formula; space group; case; method; N(E) within ~0.2 eV of E_F [states/eV per atom]
Sn4PbGe3; Pm, #6; sheared by +2.25% between the [010] and [001] axes; PBE+D3(BJ); 0.097